Calculated properties

Task: estimate the HSE06 hybrid DFT result for the (100) facet of distrontium diborate (Sr$_{2}$B$_{2}$O$_{5}$) (No. 14) (outermost layer O, subsurface Sr and O, from the bulk band edges).
Answer: ionization potential 5.75 eV

Q: What does r²SCAN+U give for Ni$_{5}$O$_{8}$ (No. 12)?
A: The nearest neighbours (Ni–O) is 1.83 Å.